Computed values

Q: What does rev-vdW-DF2 give for the Si₂Cl₆* → 2 SiCl₃* step on TiSi₂(111) (C54 phase, Si-terminated) at a precoverage of 8.8 CH₃ per nm² (lateral cell area: 1.36 nm²) (remark: this method missed its lab check on clean surfaces' barriers; the surface itself rearranges; the layer rearranges into a higher form than its reference, and a lower one may exist; may include a further rebuilding of the surface; only an estimate, as no saddle converged; the clean surface's value is doubtful)?
A: The ΔΔE_TS (covered − clean, each vs. gas phase) is 3.58 eV.

Task: estimate the rev-vdW-DF2 result for acac adsorbed on Al-terminated θ-CuAl2(001) precovered with 8.2 O per nm² (1.83 nm² cell, acac: acetylacetonate) (remark: the surface itself rearranges; the layer rearranges into a lower form than its reference; the layer has a lower arrangement that the search missed; the search may have missed a lower arrangement of the layer).
Answer: adsorbate net charge from Bader charge analysis -2.30 e, work function shift upon adsorption -0.17 eV and ω_max of the adsorbate (harmonic) 3050 1/cm

Q: What does B2GP-PLYP-D3(BJ)//ωB97X-D3(BJ) give for gaseous LaCl2(NEt2) (name: dichloro(diethylamido)lanthanum) (remark: not checked against measurements)?
A: The IE_v is 8.24 eV, the adiabatic IP is 7.40 eV, the VEA is 0.86 eV, the adiabatic EA is 0.96 eV and the VDE (anion) is 1.07 eV.

Task: estimate the r2SCAN+rVV10 result for monoclinic (P21/c) HfO₂ with La on 3.12% and Y on 3.12% of cation sites and compensating vacancies on 1.56% of O sites (no applied stress, one SQS realization with cell contents Hf₃₀LaYO₆₃).
Answer: monoclinic angle 99.0 deg and V/N_cation 34.70 Å^3

Q: What does RPBE on rescaled rev-vdW-DF2 geometries give for B out-diffusion at the Mo/Si-terminated tetragonal MoSi₂(110) surface (B areal density 1.9 nm⁻², from the energetically preferred site 2.15–4.3 Å below the surface to that in the top 2.15 Å) (remark: not checked against measurements; a lower minimum on the inner side makes the barrier from there higher; the saddle leads to a state with a displaced host atom)?
A: The overall electronic energy barrier (w/o ZPVE) is 1.13 eV.

Task: estimate the DD-r2SCAN result for Rh on Si's site in 3C-SiC (F-43m) (net spin 0 μB at charge +1 and 1 μB at charge 0).
Answer: (+/0) level relative to the valence band maximum 1.83 eV and (+/0) level's depth below the conduction band minimum 0.77 eV

Q: What does HSE06 give for a missing Al atom paired with a Mg dopant on an Al site in aluminium nitride (charge 0, spin 1, about Cs symmetry, nucleus: N with 3 Al at 1.88 to 1.90 Å, 3.56 Å from the atom with the most spin, mean of 2 alike) (remark: the ground state is unsure; may be spin-contaminated)?
A: The smallest-magnitude principal value of the ¹⁴N hyperfine tensor is -5.82 MHz, the nitrogen-14 hyperfine interaction tensor eigenvalue with the middle absolute value is -6.10 MHz, the principal ¹⁴N hyperfine coupling constant of largest magnitude is 50.6 MHz and the core-polarization correction to the ¹⁴N Fermi-contact hyperfine coupling is -18.7 MHz.

Q: What does r2SCAN give for an In atom (with a share of the trapped electrons; neighbours O at 2.16, 2.18, 2.19 and 2.38 Å; nearest metal In at 2.86 Å; 2.07 Å from the defect) at an O vacancy with one H 3.1 Å away (charge -1; as H on metal; the missing O was bonded to 1 In, 1 Ga and 2 Zn; the metals nearest to the vacant site are In at 1.7 Å, In at 2.1 Å, Zn at 2.2 Å, Ga at 2.7 Å and Zn at 3.2 Å) in amorphous In-Ga-Zn oxide (In:Ga:Zn = 1:1:2) (remark: such values missed their lab check, which had only other elements; a learned potential made the glass; metals trap two of the electrons, and in HSE06 such forms are almost never as stable as charge +1; includes a lasting rearrangement of the glass)?
A: The ¹¹⁵In NQCC (C_Q) is -252 MHz and the EFG tensor asymmetry is 0.73.

Q: What does LAK on r2SCAN geometries give for V-doped 4H-SiC (P6₃mc, 3.0×10²¹ cm⁻³, 6.25% of Si sites substituted) (periodic array of neutral dopants, site beside 4 C (quasi-cubic), at the undoped r2SCAN lattice, no spin-orbit coupling) (remark: not checked against measurements)?
A: The energy shift of the top of the valence band on doping, with the cores of the host atoms lined up is -0.145 eV, the spectral weight retained by the valence band edge is 84 %, the vanadium character of the valence band edge is 1.1 %, the exchange splitting of the valence band maximum (minority minus majority spin) is 0.002 eV, the change in CBM energy due to doping, with the host atom cores as reference is -0.084 eV and the unfolded spectral weight of the conduction band minimum is 75 %.

Task: estimate the PBEsol on rescaled r2SCAN geometries result for a free-standing (110) nanofilm (thickness 0.48 nm) of hafnium(III) nitride (Fm-3m, cubic) (number of atomic layers N = 3).
Answer: largest atomic moment, m_max 0.24 μB, lowest signed atom-resolved magnetic moment (positive along the largest moment) -0.01 μB and summed site magnetic moments Σm_i per 6-atom cell 0.47 μB

Q: What does ωB97X-D3(BJ) give for gaseous Mn(iPr-amd)2 (name: bis(N,N'-diisopropylacetamidinato)manganese)?
A: The zero-point vibrational energy is 13.346 eV.

Task: estimate the ωB97M-V/C-PCM//B3LYP-D4 result for the aqueous oxidation of the Si-H bond of Si(SiH3)3-H (a cluster model of silicon) by HO2⁻ (4 further explicit waters, etchant at 1 mol/L, multistep oxidation) (remark: this method missed its lab check; the change with temperature is unreliable; probably too high, as this functional overestimates saddles with a long O-O bond).
Answer: log10 k (Eyring, per bond, k in s⁻¹, 80 °C, 1 M etchant) -2.1

Q: What does LAK on r2SCAN geometries give for an O atom (bonded to 4 Ga; 3.78 Å from the defect) at an O vacancy with one H 2.4 Å away (charge -1; as H on metal; the missing O was bonded to 3 Ga; the metals nearest to the vacant site are Ga at 1.5 Å, Ga at 1.7 Å, Ga at 2.1 Å, Ga at 3.1 Å and Zn at 3.4 Å) in a-GaZnO (Ga:Zn = 5:1) (remark: such values missed their lab check; a learned potential made the glass; metals trap two of the electrons)?
A: The NQCC C_Q for ¹⁷O is -1.45 MHz.

Q: What does DD-r2SCAN give for F on O's site next to interstitial H in HfZrO4 (Pc) (on the O site with 1 Hf + 2 Zr neighbours at a mean 2.11 Å, net spin 1 μB at charge +1 and 0 μB at charge 0, in a metastable form at charge 0) (remark: one charge is never the lowest (negative U))?
A: The mass-weighted atomic displacement between the relaxed +1 and 0 charge states is 4.76 amu^½ Å and the maximum atomic displacement between charge states +1 and 0 is 0.48 Å.

Q: What does r2SCAN give for a P interstitial in OsAl (Pm-3m, cubic) (P at its preferred site, with 2 Al and 4 Os in its coordination shell)?
A: The lowest of the three local vibrational mode energies of P (host atoms fixed) is 62 meV, the intermediate ħω of the three localized P modes in a rigid host lattice is 62 meV and the vibrational quantum hν of P in a rigid host (stiffest of three modes) is 65 meV.

Q: What does LDA on r2SCAN+rVV10 geometries give for a ferroelectric o-phase (Pca21) ZrO₂ (001) layer between two grounded Cr (110) contacts (8-cation-layer film, bcc-Cr strained to the film lattice, abrupt monodomain model, polarization referenced to the cubic fluorite phase) (remark: not checked against measurements)?
A: The electric field in the film perpendicular to the interfaces (positive in the polarisation direction) is -0.8 MV/cm.

Q: What does PBEsol give for a free-standing 1 nm thick (111) film of Ni (Fm-3m) (5 atomic layers, 300 K, current along [10-1]) (remark: not checked against measurements)?
A: The width-normalized ballistic conductance at ΔEF = -0.2 eV is 20.9 G₀/nm, the width-normalized ballistic conductance at ΔEF = -0.1 eV is 21.2 G₀/nm, the width-normalized ballistic conductance at ΔEF = +0.1 eV is 22.2 G₀/nm and the width-normalized ballistic conductance at ΔEF = +0.2 eV is 20.5 G₀/nm.

Q: What does G0W0@ωB97X-D3(BJ)//ωB97X-D3(BJ) give for gaseous Ga(C5Me5)Me (name: methyl(pentamethylcyclopentadienyl)gallium) (remark: not checked against measurements)?
A: The ionization energy of occupied level 13, counted from the highest, degenerate levels grouped is 14.1 eV, the ionization energy of occupied level 14, counted from the highest, degenerate levels grouped is 14.5 eV, the ionization energy of occupied level 15, counted from the highest, degenerate levels grouped is 14.6 eV, the ionization energy of occupied level 16, counted from the highest, degenerate levels grouped is 15.2 eV, the ionization energy of occupied level 17, counted from the highest, degenerate levels grouped is 15.4 eV and the ionization energy of occupied level 18, counted from the highest, degenerate levels grouped is 16.7 eV.

Q: What does HSE06 give for a Sr dopant on a Zr site in baddeleyite (zirconium(IV) oxide) (total spin moment of 1 μB in the +1 charge state and 0 μB in the 0 charge state) (remark: the same atoms are lower as another defect; such energies were too low in their lab check)?
A: The vertical PL energy, conduction band electron captured by the defect at q = +1 is 2.99 eV.

Task: estimate the r2SCAN+rVV10 result for a shorted capacitor of tetragonal (P4mm) BaTiO3 (001) between O-ended IrO2(110) electrodes (11 cation planes thick, ending in BaO, rutile IrO2 strained to fit the film, single domain, polarity named as it started, planes counted from the interface that the polarization points away from) (remark: not checked against measurements; the film didn't stay uniform, so its phase and any polarization are only the starting ones; an interface reacted).
Answer: layer-resolved out-of-plane cation–anion polar shift (cation layer 7) 0.09 Å, layer-resolved out-of-plane cation–anion polar shift (cation layer 8) 0.09 Å, layer-resolved out-of-plane cation–anion polar shift (cation layer 9) 0.12 Å, layer-resolved out-of-plane cation–anion polar shift (cation layer 10) 0.05 Å and layer-resolved out-of-plane cation–anion polar shift (cation layer 11) -0.01 Å

Task: estimate the ωB97M-V//r2SCAN+rVV10 result for the reaction In* + 3 F* + en(g) → In vacancy + InF3(en)(g) (en = ethylenediamine) at a top In atom (originally bonded to 6 F) on (01-12)-oriented InF₃ surface (A = 1.17 nm² per surface cell) (remark: not checked against measurements).
Answer: overall ΔE per removed atom 2.68 eV

Task: estimate the rev-vdW-DF2 result for the band of the Si-H stretch of SiH bonded to three Si (3 modes per cell) at the reacting site after the step Si-H* + Hf(OMe)4 → Si-Hf(OMe)3* + MeOH on Si(100)-(2×1) with the dangling bond of each dimer atom saturated by H (A_cell = 1.2 nm²) (remark: the product may have lower forms).
Answer: average length of the bonds undergoing the stretching vibration 1.510 Å

Q: What does r2SCAN ΔSCF on r2SCAN+rVV10 geometries give for a surface C atom (bonded to 3 C, and to Hf of the adsorbate; 0.2 Å above the adsorbate-free surface's top heavy atom) beside intact adsorbed HfCl4 on diamond(100)-2×1, clean, symmetric-dimer model (coverage 0.99 × 10¹⁴ cm⁻²) (remark: its lab check passed, but had no case like this; a lower magnetic state wasn't used)?
A: The BE(C 1s) relative to E_vac of the surface prior to adsorption (single-line experimental calibration) is 289.47 eV, the ΔBE(C 1s) vs. the substrate peak is -1.48 eV, the C 1s XPS shift due to initial-state effects, measured from the substrate's own peak is -1.24 eV and the final-state contribution to the C 1s core-level shift relative to the substrate peak is -0.24 eV.

Q: What does RPBE on r2SCAN geometries give for dissolved Sb in W (Im-3m) (remark: the same calculation in r2SCAN missed its lab check on differences between solutes)?
A: The activation energy for vacancy-mediated diffusion at equilibrium, referenced to the most stable site is 4.55 eV.

Task: estimate the r2SCAN result for an O vacancy plus added NH near the interface between amorphous HfO₂ and the amorphous In₂O₃ beneath it (z = 2.0 Å into amorphous HfO₂, with z = 0 at interface 1) (remark: one site in one model; the passivant doesn't stay bonded at the defect; the defect moves or rebonds away from this site; this method missed its lab check).
Answer: d(O-H), q = +6 0.976 Å, harmonic O-H stretch wavenumber, charge state +6 3558 1/cm, O-H stretching-mode wavenumber including anharmonicity, charge state +6 3338 1/cm, harmonic ν(O-D) at q = +6 2590 1/cm and anharmonic O-D stretch wavenumber at charge state +6 2474 1/cm

Task: estimate the HSE06 result for N substituting for O near the interface of Al₂O₃ on GaN(0001) (depth 1.1 Å in the amorphous Al₂O₃ from interface 1 (Ga-polar (0001) GaN/a-Al₂O₃), site with 2 Al and 1 Ga neighbours) (remark: one site in one model; includes a wider rearrangement of the stack; not converged with the cell's size; its depth differs with its charge; this method missed its lab check).
Answer: effective Hubbard correlation energy U of the defect at charge +3 0.06 eV and effective Hubbard correlation energy U of the defect at charge +2 1.01 eV

Q: What does r2SCAN with a full core hole give for an O atom (neighbours Ga at 1.84 Å (which has 5 O), Zn at 1.87 Å (4 O), Zn at 1.89 Å (4 O)) in In-Ga-Zn oxide (amorphous, 2:1:1 metal atomic ratio) (quenched structure 6, no defects, broadening of 1 eV, energy axis shifted so the ZnO peak matches experiment) (remark: not checked against measurements; a learned potential made the glass)?
A: The X-ray absorption cross-section σ at O K-edge peak 1 of 3 is 1.22 Mb, the oxygen K-edge photoabsorption cross section at peak 2 of 3 is 0.87 Mb and the O K-edge absorption cross section at the 3rd of 3 peaks is 0.53 Mb.

Q: What does HSE06 ΔSCF on r2SCAN+rVV10 geometries give for an O atom (bonded to C, and to 2 Hf of the surface) of intact adsorbed hexafluoroacetylacetone (enol) on clean (001)-oriented monoclinic HfO₂ surface (coverage 0.95 × 10¹⁴ cm⁻²) (remark: its lab check passed, but had no case like this; the surface is metastable, as it has a lower form; at best metastable, as a reacted form is lower; a bond of the surface opens)?
A: The BE(O 1s) relative to E_vac of the surface prior to adsorption (single-line experimental calibration) is 537.93 eV and the ΔBE(O 1s) vs. the substrate peak is 1.89 eV.

Q: What does r2SCAN+rVV10 give for polar orthorhombic (Pca21) Hf0.5Zr0.5O2 with K on 6.25% of the cation sites and compensating vacancies on 4.69% of the O sites (stress-free, one quasi-random Hf15Zr15K2O61 cell) (remark: a more distorted form of the stress-free polar phase is lower)?
A: The ⟨Z*⟩ of K is 1.24 e, the ⟨Z*⟩ of Hf is 5.18 e, the ⟨Z*⟩ of Zr is 5.21 e and the ⟨Z*⟩ of O is -2.60 e.

Q: What does r2SCAN give for a Zn atom (bonded to 4 O; 2.74 Å from the defect) at interstitial H (charge +1; as a hydroxyl; nearest metals Zn at 2.2 Å, Zn at 2.3 Å, Zn at 2.5 Å, Zn at 2.7 Å and Zn at 2.7 Å) in a-InZnO (In:Zn = 1:3) (remark: not checked against measurements; a learned potential made the glass; without the cell's charged background, about 0.2 eV higher per unit of positive charge; with the core hole its sign may differ)?
A: The initial-state ΔBE(Zn 1s) vs. the Zn mean in the defect-free film is 0.05 eV and the initial-state contribution to the Zn 1s binding energy shift, referenced to the same atom with no defect present is -0.19 eV.

Task: estimate the binary-encounter-Bethe (BEB) theory on G0W0 levels//ωB97X-D3(BJ) result for gaseous VOCl (name: chlorooxovanadium) (remark: not checked against measurements).
Answer: Maxwellian electron-impact ionization rate coefficient at Te = 2 eV 2.2e-16 m³/s, Maxwellian electron-impact ionization rate coefficient at Te = 3 eV 1.9e-15 m³/s, Maxwellian electron-impact ionization rate coefficient at Te = 5 eV 1.3e-14 m³/s and Maxwellian electron-impact ionization rate coefficient at Te = 10 eV 6.3e-14 m³/s

Q: What does r2SCAN+rVV10 give for a surface O atom (bonded to H and Zn, and to Sn of the adsorbate; donating an H bond to O; 0.6 Å above the adsorbate-free surface's top heavy atom) beside the adsorbed product of the step O-H* + Sn(tBu)(NMe2)3 → O-Sn(tBu)(NMe2)2* + HNMe2 on hydroxylated wurtzite ZnO(0001), with 5.6 bridging OH per nm² (coverage 0.92 per nm²) (remark: the slab has an unscreened polarization field; the product may have lower forms)?
A: The O-H bond distance is 0.97 Å, the O-Zn bond distance is 2.06 Å, the distance from surface O to the bonded Sn atom of the adsorbate is 2.19 Å and the hydrogen-bond distance from the donated H to the O acceptor is 2.17 Å.